Computed values

crystal  case  functional  remark  result
a-HfAl2O5  reaction Hf-O + H2 → Hf-H + H-O of one molecule with one Hf-O bond, at one 2.11 Å bond picked as typical, with the attacked Hf bonded to 7 O, and the leaving O to 2 Al and 1 Hf at angles of 100° and 101° to the bond  r²SCAN+rVV10  a learned potential made the glass; other bonds change too; the attacked bond doesn't fully break  ZPE of the transition state minus that of the free gas and the empty glass 0.19 eV; zero-point energy correction to the reaction energy (relative to the free gas and the empty glass) 0.27 eV
(101) face of α-cristobalite (SiO2) bearing 4.9 single silanols (≡Si–OH) per square nanometre  reaction O-InMe2* + H → O-InMe* + CH4 (ligand's removal by a hydrogen atom; following O-H* + InMe3 → O-InMe2* + CH4; the grafted In is bonded to one O and one OH of the surface), 1.63 nm² cell  r²SCAN+rVV10  -  ZPE contribution to the barrier height measured from the separated reactants 0.07 eV; change in zero-point energy from isolated reactants to isolated products 0.21 eV
amorphous GeSe2  reaction Se-Se + H2S → Se-SH + H-Se of one molecule with one Se-Se bond, at one 2.35 Å bond picked as typical, with the attacked Se bonded to 1 Se and 1 Ge, and the leaving Se to 1 Se and 1 Ge at an angle of 94° to the bond  r²SCAN+rVV10  a learned potential made the glass; the highest of 2 saddles; leaves out any barrier to the bond's final parting; a higher saddle may lie on the way  ZPE of the transition state minus that of the free gas and the empty glass -0.02 eV
sp²-bonded amorphous BN  reaction B-N + H2S → B-SH + H-N of one molecule with one B-N bond, at one 1.41 Å bond picked for a low transition state, with the attacked B bonded to 3 N, and the leaving N to 3 B at angles of 112° and 123° to the bond  r²SCAN+rVV10  the glass is a bond-switching model; other bonds change too; the highest of 2 saddles; rough, as the saddle's unstable mode wasn't resolved; the attacked bond doesn't fully break  ZPE of the transition state minus that of the free gas and the empty glass 0.18 eV
a-HfSiO4  reaction Si-O + NH3 → Si-NH2 + H-O of one molecule with one Si-O bond, at one 1.62 Å bond picked as typical, with the attacked Si bonded to 4 O, and the leaving O to 2 Si at an angle of 133° to the bond  r²SCAN+rVV10  a learned potential made the glass; other bonds change too; a higher saddle may lie on the way; the search may have missed a lower form  ZPE of the transition state minus that of the free gas and the empty glass 0.00 eV
fluorinated wz-ZnO(10-10), 11.9 F nm⁻²  ligand transfer F* + ZrCl4 → Cl* + ZrFCl3, which hands Cl to a top Zn atom (originally bonded to 4 F and 1 O), 1.34 nm² cell  r²SCAN+rVV10  the surface is metastable, as it has a lower form  ZPE correction to E_TS (referenced to separated reactants) 0.03 eV; zero-point vibrational energy correction to the overall reaction energy, separated reactants to separated products 0.00 eV
amorphous Si3N4 surface bearing 4.3 fluorine atoms and 4.3 NH groups per square nanometer  etch step (*N)3SiF + Cl(g) → (*N)2SiClF + *N• (Cl• breaking the Si-N back bond, from the Si side), at a site with one Si that starts bonded to F at 1.58, N at 1.73, N at 1.77 and N at 1.80 Å, whose 1.80 Å bond breaks, 1.16 nm² cell  r²SCAN+rVV10  one patch of a glass that a learned potential made; one site of one small amorphous model; the surface is metastable, as it has a lower form; without the halogen atom's spin-orbit coupling  zero-point vibrational energy (ZPVE) contribution to the transition state energy relative to isolated reactants -0.03 eV; ZPE correction to the reactant adsorption energy 0.01 eV
a-GeO2  reaction Ge-O + HBr → Ge-Br + H-O of one molecule with one Ge-O bond, at one 1.75 Å bond picked for a low transition state, with the attacked Ge bonded to 4 O, and the leaving O to 2 Ge at an angle of 127° to the bond  r²SCAN+rVV10  a learned potential made the glass; the highest of 2 saddles  ZPE of the transition state minus that of the free gas and the empty glass 0.02 eV
a-InGaZnO4  reaction Zn-O + H2S → Zn-SH + H-O of one molecule with one Zn-O bond, at one 1.97 Å bond picked for a low transition state and for a low product, with the attacked Zn bonded to 4 O, and the leaving O to 2 Zn and 2 In at angles of 84°, 113° and 166° to the bond  r²SCAN+rVV10  a learned potential made the glass; other bonds change too; the attacked bond doesn't fully break  ZPE of the transition state minus that of the free gas and the empty glass 0.03 eV; zero-point energy correction to the reaction energy (relative to the free gas and the empty glass) 0.19 eV
amorphous AlN  reaction Al-N + H2S → Al-SH + H-N of one molecule with one Al-N bond, at one 1.84 Å bond picked for a low transition state, with the attacked Al bonded to 4 N, and the leaving N to 4 Al at angles of 87°, 119° and 125° to the bond  r²SCAN+rVV10  a learned potential made the glass; other bonds change too; the attacked bond doesn't fully break  ZPE of the transition state minus that of the free gas and the empty glass 0.09 eV; zero-point energy correction to the reaction energy (relative to the free gas and the empty glass) 0.21 eV
a-CaMgSi2O6  reaction Ca-O + NH3 → Ca-NH2 + H-O of one molecule with one Ca-O bond, at one 2.31 Å bond picked for a low transition state and for a low product, with the attacked Ca bonded to 6 O, and the leaving O to 1 Si and 2 Ca at angles of 108° and 132° to the bond  r²SCAN+rVV10  a learned potential made the glass; other bonds change too; the attacked bond doesn't fully break  ZPE of the transition state minus that of the free gas and the empty glass 0.05 eV; zero-point energy correction to the reaction energy (relative to the free gas and the empty glass) 0.06 eV
a-Nb2O5  reaction Nb-O + CH3OH → Nb-OCH3 + H-O of one molecule with one Nb-O bond, at one 1.83 Å bond picked as typical, with the attacked Nb bonded to 5 O, and the leaving O to 2 Nb at an angle of 136° to the bond  r²SCAN+rVV10  a learned potential made the glass; other bonds change too; the attacked bond doesn't fully break; includes a lasting rearrangement of the glass; the search may have missed a lower form  ZPE of the transition state minus that of the free gas and the empty glass -0.05 eV; zero-point energy correction to the reaction energy (relative to the free gas and the empty glass) 0.07 eV
Ta-terminated θ-TaN(0001) slab, bare  etch step NF3(g) → 2 F (each on 3 Ta) + NF (on 3 Ta) (NF3 breaking its N-F bond), 0.89 nm² cell  r²SCAN+rVV10  its electronic state is in doubt; the surface is metastable, as it has a lower form  ZPE correction to E_TS (referenced to separated reactants) -0.04 eV; zero-point correction to the adsorption energy before reaction -0.01 eV; ZPE correction to the reaction energy (separated reactants → product) 0.00 eV
a-ZrSiO4  reaction Zr-O + NH3 → Zr-NH2 + H-O of one molecule with one Zr-O bond, at one 1.98 Å bond picked for a low transition state, with the attacked Zr bonded to 6 O, and the leaving O to 2 Zr at an angle of 103° to the bond  r²SCAN+rVV10  a learned potential made the glass; other bonds change too; the attacked bond doesn't fully break  ZPE of the transition state minus that of the free gas and the empty glass -0.04 eV; zero-point energy correction to the reaction energy (relative to the free gas and the empty glass) 0.03 eV
H12Si108 model of a-Si:H with 10% H  reaction Si-H + NH3 → Si-NH2 + H2 of one molecule with one Si-H bond, at one 1.5 Å bond picked for a low transition state, with the attacked Si bonded to H at 1.50, Si at 2.32, Si at 2.36 and Si at 2.37 Å, and the leaving H to 1 Si  r²SCAN+rVV10  a learned potential made the glass; some cells of the glass have a lower form; the highest of 2 saddles  ZPE of the transition state minus that of the free gas and the empty glass 0.04 eV
a-Ta2O5  reaction Ta-O + CH3OH → Ta-OCH3 + H-O of one molecule with one Ta-O bond, at one 1.97 Å bond picked for a low transition state and for a low product, with the attacked Ta bonded to 6 O, and the leaving O to 2 Ta at an angle of 171° to the bond  r²SCAN+rVV10  a learned potential made the glass; other bonds change too; the attacked bond doesn't fully break  ZPE of the transition state minus that of the free gas and the empty glass 0.00 eV; zero-point energy correction to the reaction energy (relative to the free gas and the empty glass) 0.11 eV
a-Al3O3N  reaction Al-N + H2 → Al-H + H-N of one molecule with one Al-N bond, at one 1.89 Å bond picked as typical, with the attacked Al bonded to 1 O and 3 N, and the leaving N to 4 Al at angles of 82°, 88° and 114° to the bond  r²SCAN+rVV10  a learned potential made the glass; other bonds change too; rough, as the saddle's unstable mode wasn't resolved; the attacked bond doesn't fully break  ZPE of the transition state minus that of the free gas and the empty glass 0.15 eV
fluorine-terminated bixbyite-type In2O3(111) with a F surface density of 3.4 nm⁻²  ligand transfer F* + AlH(CH3)2 → H* + AlF(CH3)2, which hands H to a top In atom (originally bonded to 3 O and 3 F), 1.78 nm² cell  r²SCAN+rVV10  -  ZPE correction to E_TS (referenced to separated reactants) 0.06 eV; zero-point vibrational energy correction to the overall reaction energy, separated reactants to separated products -0.01 eV
a-Zn2SiO4  reaction Si-O + CH3OH → Si-OCH3 + H-O of one molecule with one Si-O bond, at one 1.58 Å bond picked for a low transition state, with the attacked Si bonded to 4 O, and the leaving O to 1 Si and 1 Zn at an angle of 136° to the bond  r²SCAN+rVV10  a learned potential made the glass; other bonds change too; rough, as the saddle's unstable mode wasn't resolved; the attacked bond doesn't fully break; a higher saddle may lie on the way; counted from a lower form of the glass  ZPE of the transition state minus that of the free gas and the empty glass 0.05 eV
a-SrTiO3  reaction Sr-O + H2 → Sr-H + H-O of one molecule with one Sr-O bond, at one 2.47 Å bond picked for a low product, with the attacked Sr bonded to 8 O, and the leaving O to 1 Ti and 2 Sr at angles of 102° and 117° to the bond  r²SCAN+rVV10  a learned potential made the glass; other bonds change too; reducing the cations instead may be far more favourable; the attacked bond doesn't fully break; a higher saddle may lie on the way  ZPE of the transition state minus that of the free gas and the empty glass 0.10 eV
a-Hf2Si2O5N2  reaction Si-O + NH3 → Si-NH2 + H-O of one molecule with one Si-O bond, at one 1.65 Å bond picked as typical, with the attacked Si bonded to 2 O and 2 N, and the leaving O to 1 Si and 2 Hf at angles of 85° and 133° to the bond  r²SCAN+rVV10  a learned potential made the glass; other bonds change too; the highest of 2 saddles; includes a lasting rearrangement of the glass; a higher saddle may lie on the way  ZPE of the transition state minus that of the free gas and the empty glass 0.07 eV
amorphous SiO2 with one OH group per six Si atoms (Si36O75H6 model)  reaction Si-OH + CH3OH → Si-OCH3 + H2O of one molecule with one Si-OH bond, at one 1.61 Å bond picked as typical, with the attacked Si bonded to 4 O, and the leaving O to 1 H and 1 Si at an angle of 127° to the bond  r²SCAN+rVV10  the glass is a bond-switching model; the highest of 2 saddles; a higher saddle may lie on the way  ZPE of the transition state minus that of the free gas and the empty glass -0.01 eV
clean InN(0001) surface with indium adatoms in a (2×2) arrangement  reaction C3H8(g) → CH(CH3)2* + H* (dissociative adsorption; CH(CH3)2 goes to the In adatom and H to the In rest atom) at an adatom and the nearest rest atom (bare In and bare In), 1.30 nm² cell  r²SCAN+rVV10  -  zero-point vibrational energy (ZPVE) correction to the TS energy, relative to the separated reactants -0.18 eV; ZPE correction to the reaction energy, separated reactants → product -0.11 eV